Simulation summary

MACE-MPA-0 (machine-learned potential) run on rhombohedral Al3In2P5(11-20) surface [R3m], 4.0 Å slab finished: γ_surf = 0.6 J/m^2
r²SCAN+rVV10 run on tetragonal RhWTi2(110) surface [P4/mmm], 4.4 Å slab finished: γ_surf = 2.8 J/m^2
r²SCAN+SOC run on rhombohedral Ba2PI(11-20) surface [R-3m], 4.7 Å slab (remark: doubtful: it includes the strain energy of another functional's geometry) finished: γ_surf = 0.5 J/m^2
r²SCAN+D3(BJ) run on orthorhombic MgCaSb2(100) surface [Pmmn], 8.7 Å slab (remark: doubtful: it includes the strain energy of another functional's geometry) finished: γ_surf = 0.8 J/m^2
r²SCAN+rVV10 run on tetragonal WHfO4(110) surface [I41md], 9.6 Å slab finished: γ_surf = 1.6 J/m^2
r²SCAN+rVV10 run on FeCu8 [I4/mmm], (100) surface, 7.6 Å film (remark: not the ground state; doubtful: it includes the strain energy of another functional's geometry) finished: γ_surf = 2.1 J/m^2
r²SCAN run on monoclinic AgRb2Cl7(010) surface [C2/m], 10.3 Å slab finished: γ_surf = 0.1 J/m^2
PBEsol run on Ta2Pt [I4/mcm], (101) surface, 12.0 Å film finished: γ_surf = 2.8 J/m^2
PBEsol run on tetragonal Mn3P(110) surface [I-4], 12.4 Å slab (remark: doubtful) finished: γ_surf = 2.1 J/m^2
r²SCAN run on orthorhombic AlCu3Ti2(010) surface [Cmmm], 19.0 Å slab finished: γ_surf = 2.0 J/m^2
r²SCAN run on tetragonal ZrY2As3(110) surface [I4/mmm], 11.3 Å slab finished: γ_surf = 0.7 J/m^2
r²SCAN run on tetragonal CuAg7(110) surface [P4/mmm], 4.0 Å slab finished: γ_surf = 1.1 J/m^2
HSE06 run on trigonal AlCu6Y2(11-20) surface [P-3m1], 10.7 Å slab (remark: doubtful: it includes the strain energy of another functional's geometry) finished: γ_surf = 1.4 J/m^2
PBEsol+D3(BJ) run on hexagonal BiGa3(10-10) surface [P63/mmc], 5.7 Å slab (remark: doubtful: it includes the strain energy of another functional's geometry) finished: γ_surf = 0.8 J/m^2
PBEsol run on hexagonal PbZnYb(10-10) surface [P63mc], 4.1 Å slab finished: γ_surf = 1.0 J/m^2
PBEsol run on rhombohedral Ga3InBP5(11-20) surface [R3m], 5.7 Å slab (remark: doubtful: the cells may differ in a second way, such as a distortion that only some of them made, so their differences needn't come from the stated change) finished: γ_surf = 0.6 J/m^2